Task: estimate the r²SCAN+rVV10 result for Fm-3m VN(100) on I41/a BaWO4(001).
Answer: closest atomic contact across the interface 2.44 Å and interfacial dipole shift 0.580 eV

Q: What does r²SCAN+rVV10 give for a tetragonal CoPt (001)/cubic GaSb (100) stack?
A: The closest atomic contact across the interface is 2.47 Å and the interfacial dipole shift is 0.276 eV.

Q: What does r²SCAN+rVV10 give for a tetragonal TiAl3 (112)/trigonal BaSb2O6 (10-11) stack?
A: The closest atomic contact across the interface is 1.83 Å and the interfacial dipole shift is 0.315 eV.

Q: What does r²SCAN+rVV10 give for P63/mmc Cr2AlC(0001) on P63mc CdSe(10-10)?
A: The closest atomic contact across the interface is 2.40 Å and the interfacial dipole shift is -0.283 eV.

Task: estimate the r²SCAN+rVV10 result for Fddd BaAu2P4(001) on Fd-3m Si(100), fit 4.
Answer: closest atomic contact across the interface 2.26 Å

Q: What does r²SCAN+rVV10 give for an orthorhombic Co2Si (100)/hexagonal YCuO2 (10-10) stack?
A: The closest atomic contact across the interface is 1.85 Å and the interfacial dipole shift is 0.461 eV.

Q: What does r²SCAN+rVV10 give for P63/mmc YCuO2(10-10) on I-42d SiO2(110)?
A: The closest atomic contact across the interface is 1.63 Å.

Task: estimate the r²SCAN+rVV10 result for an orthorhombic SrCaSn (001)/trigonal GeO2 (10-10) stack.
Answer: closest atomic contact across the interface 2.11 Å